crystal; system; theory; remark; result
an As vacancy near the interface of pseudomorphic In0.5Ga0.5As on InP(001); 9.6 Å into the In0.5Ga0.5As from interface 2, at a site bonded to 2 Ga + 2 In; HSE; one site in one model; "net magnetic moment (spin only) in charge state -2 1 μB; shortest Ga–In separation across the vacancy, charge state -2 2.75 Å; largest Hirshfeld atomic magnetic moment, on Ga, in charge state -2 0.16 μB"
Mg on Ga's site with added H near the interface of amorphous Al2O3 on β-Ga2O3(-201); distance into β-Ga2O3 from interface 1: 2.2 Å; HSE; "one site in one model; its depth differs with its charge"; net magnetic moment (spin only) in charge state 0 0.00 μB
V_Ga close to the coherent Al0.25Ga0.75N/GaN(0001) heterointerface, Al0.25Ga0.75N strained to GaN; Ga-polar (0001) GaN/Al0.25Ga0.75N interface 1, 1.6 Å into the Al0.25Ga0.75N, site with 4 N bonds; HSE; one site in one model; "net magnetic moment (spin only) in charge state -3 0.00 μB; R_min(N-N) across the vacancy (charge -3) 3.50 Å"
V_O + 2H defect close to the β-Ga2O3(-201)/amorphous SiO2 interface; distance into β-Ga2O3 from interface 1: 1.0 Å; HSE; "one site in one model; its depth differs with its charge"; "net magnetic moment (spin only) in charge state +1 1 μB; largest Hirshfeld atomic magnetic moment, on Ga, in charge state +1 0.22 μB"
C substituting for O, with H added, near the a-HfO2/a-InGaZnO4 interface; 6.7 angstroms inside the InGaZnO4 (amorphous) from interface 1; HSE; one site in one model; "net magnetic moment (spin only) in charge state 0 1 μB; largest Hirshfeld atomic magnetic moment, on C, in charge state 0 0.54 μB"
vacant O site near the junction of GeO2 with the (110) surface of Ge; a-GeO2 side, 2.0 Å from interface 1, site with 2 Ge nearest neighbors; HSE; one site in one model; "net magnetic moment (spin only) in charge state 0 0.00 μB; R_min(Ge-Ge) across the vacancy (charge 0) 2.47 Å"
O interstitial near the amorphous HfO2/monolayer MoS2 interface; 0.2 Å into the monolayer MoS2 from interface 2, bonded to 1 Hf + 1 S at charge 0, bonded to 1 H + 2 Hf at charge -2; HSE06+D3(BJ); "one site in one model; the defect moves or rebonds away from this site; its depth differs with its charge"; "net magnetic moment (spin only) in charge state -2 0.00 μB; d(O–H), shortest bond of the O atom, q = -2 0.989 Å; IAO partial charge on O (charge state -2) -0.75 e"
(V_N + F) near the interface of polar-oriented GaN with overlying SiO2; 3.9 Å deep in GaN, interface 1, Ga-face (0001) GaN/SiO2; HSE; one site in one model; "net magnetic moment (spin only) in charge state 0 0.00 μB; d(F–Ga), shortest bond of the F atom, q = 0 1.895 Å; IAO partial charge on F (charge state 0) -0.46 e"
V_Si near the HfO2/Si(001) interface; 1.6 Å into the Si from interface 2, the lower (001) face of Si against HfO2, at a site bonded to 4 Si; HSE; "one site in one model; the defect moves or rebonds away from this site"; "net magnetic moment (spin only) in charge state +2 0.00 μB; R_min(Si-Si) across the vacancy (charge +2) 2.43 Å"
interstitial H near the interface of Hf0.5Zr0.5O2/SiO2 on Si(001); 3.1 Å into the amorphous Hf0.5Zr0.5O2 from interface 2, the first interface of SiO2 with Hf0.5Zr0.5O2, bonded to 1 O at charge +1, bonded to 2 Hf + 1 Zr at charge -1; HSE; one site in one model; "net magnetic moment (spin only) in charge state -1 0.00 μB; d(H–Zr), shortest bond of the H atom, q = -1 1.844 Å; IAO partial charge on H (charge state -1) -0.17 e"
Si on Ga's site with added H near the interface of Al2O3 on GaN(0001); 6.1 Å deep in GaN, interface 1, Ga-face (0001) GaN/Al2O3; HSE; one site in one model; net magnetic moment (spin only) in charge state 0 0.00 μB
Si-site B complexed with H in the vicinity of the Si(001)–Si4O5N2 interface; Si side of interface 1, d = 7.7 Å; HSE; "one site in one model; the passivant doesn't stay bonded at the defect"; net magnetic moment (spin only) in charge state -2 0.00 μB
near-interfacial O_i defect in an a-Al2O3/a-InGaZnO4 stack; 0.5 Å inward from interface 2 in amorphous InGaZnO4, bonded to 1 O + 1 Zn at q = +2 and to 1 Al + 2 In + 1 Zn at q = -2; HSE; one site in one model; "net magnetic moment (spin only) in charge state +1 1 μB; length of the shortest bond formed by the O atom, with O, in the +1 charge state 1.298 Å; IAO partial charge on O (charge state +1) -0.29 e; largest Hirshfeld atomic magnetic moment, on O, in charge state +1 0.47 μB"
regular Hf atom (as a self-trapping site) near the interface of amorphous HfO2 on amorphous In3GaZn2O8; a-HfO2 side, 4.0 Å from interface 2, site with 5 O nearest neighbors; HSE; one site in one model; net magnetic moment (spin only) in charge state 0 0.00 μB
an O vacancy with added F near the interface of SiO2 on Si0.75Ge0.25(001) strained to Si; 0.3 Å into the Si0.75Ge0.25 from interface 1; HSE; one site in one model; "net magnetic moment (spin only) in charge state 0 1 μB; d(F–Si), shortest bond of the F atom, q = 0 1.607 Å; IAO partial charge on F (charge state 0) -0.53 e; largest Hirshfeld atomic magnetic moment, on Si, in charge state 0 0.48 μB"
interstitial O near the interface of amorphous HfO2 on amorphous Al2O3; 0.9 Å into the amorphous HfO2 from interface 1, bonded to 1 Hf + 1 O at charge +2, bonded to 2 Al + 1 Hf at charge -2; HSE; one site in one model; "net magnetic moment (spin only) in charge state 0 0.00 μB; length of the shortest bond formed by the O atom, with O, in the 0 charge state 1.454 Å; IAO partial charge on O (charge state 0) -0.39 e"
interstitial C near the interface of nitrided SiO2 on the polar faces of 4H-SiC; 0.4 Å into the 4H-SiC from interface 1, the Si face, (0001), of 4H-SiC against nitrided SiO2, bonded to 4 Si at charge +2, bonded to 4 Si at charge -2; HSE; "one site in one model; the defect moves or rebonds away from this site; a charge may be bound only by the small cell; its depth differs with its charge"; "net magnetic moment (spin only) in charge state +2 0.00 μB; d(C–Si), shortest bond of the C atom, q = +2 1.848 Å; IAO partial charge on C (charge state +2) -1.04 e"
O vacancy with added H near the SiO2/Si(001) interface; Si side of interface 1, d = 0.3 Å; HSE; one site in one model; "net magnetic moment (spin only) in charge state +1 0.00 μB; d(H–Si), shortest bond of the H atom, q = +1 1.579 Å; IAO partial charge on H (charge state +1) -0.21 e"
N on O's site near the interface of amorphous Al2O3 on amorphous In3GaZn2O8; 2.4 Å into the amorphous In3GaZn2O8 from interface 1, at a site bonded to 2 Ga + 1 Zn; HSE; "one site in one model; its depth differs with its charge"; "net magnetic moment (spin only) in charge state +5 0.00 μB; d(N–O), shortest bond of the N atom, q = +5 1.177 Å; IAO partial charge on N (charge state +5) 0.37 e"
Ga on As's site near the interface of Al2O3 on As-terminated GaAs(001); 1.5 Å into the GaAs from interface 2, the lower As-terminated (001) face of GaAs against Al2O3, at a site bonded to 1 Al + 1 As + 2 Ga; HSE; one site in one model; "net magnetic moment (spin only) in charge state 0 0.00 μB; length of the shortest bond formed by the Ga atom, with Ga, in the 0 charge state 2.417 Å; IAO partial charge on Ga (charge state 0) 0.06 e"
V_O–F complex near the m-HfO2(001)/a-SiO2 interface; 0.7 Å from interface 1 in m-HfO2; HSE; "one site in one model; its rebonding leaves an atom further out short of a bond"; "net magnetic moment (spin only) in charge state -1 0.00 μB; d(F–Hf), shortest bond of the F atom, q = -1 2.030 Å; IAO partial charge on F (charge state -1) -0.43 e"
Ga on In's site beside a vacancy of Se in free-standing monolayer InSe; -; HSE; such sites, shapes and spins missed their lab check; "μ_spin, net, at charge +2 0.0 μB; d_min(Ga–Se) in charge state +2 2.39 Å; Bader partial charge on the Ga atom, cell charge +2 0.64 e; μ_spin, net, at charge +1 1 μB; d_min(Ga–Se) in charge state +1 2.40 Å; Bader partial charge on the Ga atom, cell charge +1 0.62 e"
O vacancy with 2 N in place of 2 O beside it near the interface of Al2O3 on Si(001); located 0.2 Å into the amorphous Al2O3 film from interface 1, the upper (001) silicon surface; HSE; "one site in one model; its rebonding leaves an atom further out short of a bond"; "net magnetic moment (spin only) in charge state -1 1 μB; largest Hirshfeld atomic magnetic moment, on Si, in charge state -1 0.48 μB"
V_O with added N near the a-Al2O3/a-InGaZn4O7 interface; 1.0 angstroms inside the InGaZn4O7 (amorphous) from interface 1; HSE; one site in one model; "net magnetic moment (spin only) in charge state +4 1 μB; d(N–O), shortest bond of the N atom, q = +4 1.313 Å; IAO partial charge on N (charge state +4) 0.13 e; largest Hirshfeld atomic magnetic moment, on N, in charge state +4 0.52 μB"
tungsten substituting for gallium near the interface of amorphous HfO2 on amorphous InGa3Zn2O8; a-InGa3Zn2O8 side, 0.9 Å from interface 2, site with 4 O nearest neighbors; HSE; one site in one model; "net magnetic moment (spin only) in charge state +2 1 μB; d(W–O), shortest bond of the W atom, q = +2 1.763 Å; IAO partial charge on W (charge state +2) 1.84 e; largest Hirshfeld atomic magnetic moment, on W, in charge state +2 0.75 μB"
N on O's site near the interface of amorphous Al2O3 on amorphous InGa3Zn2O8; 1.1 Å into the amorphous InGa3Zn2O8 from interface 1, at a site bonded to 2 Ga + 1 In; HSE; one site in one model; "net magnetic moment (spin only) in charge state -1 0.00 μB; d(N–Ga), shortest bond of the N atom, q = -1 1.891 Å; IAO partial charge on N (charge state -1) -0.92 e"
cross-layer V_Se–Te_Se complex in freestanding single-layer 2H-WSe2; -; HSE; such sites, shapes and spins missed their lab check; "μ_spin, net, at charge 0 0.0 μB; d_min(Te–W) in charge state 0 2.68 Å; Bader partial charge on the Te atom, cell charge 0 -0.26 e; μ_spin, net, at charge -1 1 μB; d_min(Te–W) in charge state -1 2.69 Å; Bader partial charge on the Te atom, cell charge -1 -0.32 e"
N dangling bond (backed by two Ga and one Al) with Se in place of the N near the interface of Al2O3 on Al0.25Ga0.75N(0001); 1.3 Å deep in Al0.25Ga0.75N, interface 2, N-face (000-1) Al0.25Ga0.75N/Al2O3; HSE; one site in one model; "net magnetic moment (spin only) in charge state 0 0.00 μB; d(Se–Al), shortest bond of the Se atom, q = 0 2.343 Å; IAO partial charge on Se (charge state 0) -0.10 e"
one N atom on free-standing monolayer H-phase WS2 with the closest cross-face pair of S vacancies; at the penetration transition state; r2SCAN+rVV10; bonds of the sheet break open; magnetic moment from the integrated net spin density 1 μB
O vacancy next to 2 substitutional N on 2 neighboring O sites, near the interface of amorphous SiO2 on amorphous InGaZnO4; 0.7 angstroms inside the InGaZnO4 (amorphous) from interface 2; HSE; "one site in one model; its depth differs with its charge"; net magnetic moment (spin only) in charge state -2 0.00 μB
nitrogen substituting for oxygen near the interface of amorphous HfO2 on amorphous InGaZn4O7; a-HfO2 side, 0.7 Å from interface 2, site with 3 Hf nearest neighbors; HSE; "one site in one model; the defect moves or rebonds away from this site; its depth differs with its charge"; "net magnetic moment (spin only) in charge state +4 1 μB; d(N–O), shortest bond of the N atom, q = +4 1.316 Å; IAO partial charge on N (charge state +4) 0.08 e; largest Hirshfeld atomic magnetic moment, on N, in charge state +4 0.49 μB"